DFT results

HSE06 on r²SCAN geometries predicts that a Ga atom (bonded to 4 O; 3.34 Å from the defect) at interstitial H (charge +1; as a hydroxyl; nearest metals Zn at 2.4 Å, Zn at 2.5 Å, Zn at 2.6 Å, Zn at 3.2 Å and Zn at 3.2 Å) in amorphous Ga-Zn oxide (Ga:Zn = 1:2) (remark: such values missed their lab check; a learned potential made the glass) has a NQCC C_Q for Ga-71 of 20.2 MHz.

PBE0-D3(BJ)//ωB97X-D3(BJ) gives gaseous CoCp(NMe3) (name: (cyclopentadienyl)(trimethylamine)cobalt) (remark: not checked against measurements; the ion is at best metastable; a dipole-bound anion wouldn't show in this basis) an adiabatic electron affinity EA_ad (anion fragments into a weakly bound complex) of -0.45 eV.

PBEsol ΔSCF on r²SCAN+rVV10 geometries gives a C atom (bonded to O and 2 C) of intact adsorbed acetylacetone (enol) on bare Pt(111) (coverage 0.94 per nm²) (remark: not checked against measurements) a core-level C 1s binding-energy shift (relative to C bonded to O and 2 C in gaseous Hacac, 1.31, 1.38 and 1.49 Å from its heavy neighbours, after adding the adsorbate-free surface's work function) of -1.24 eV.

HSE06 on r²SCAN geometries predicts that an H atom (neighbours Zn at 1.57 Å (which has 3 O), Zn at 1.74 Å (3 O); nearest O at 2.41 and 2.48 Å) at an O vacancy with one H 2.0 Å away (charge 0; as H on metal; the missing O was bonded to 4 Zn; the metals nearest to the vacant site are Zn at 1.9 Å, Zn at 1.9 Å, Zn at 2.3 Å, Zn at 2.4 Å and Zn at 3.4 Å) in amorphous In-Zn oxide (In:Zn = 1:5) (remark: a learned potential made the glass; it may ionize in a larger cell; this form is never the stable one in HSE06) has a Ns↑ − Ns↓ in the atom's PAW sphere of 0.011 electrons.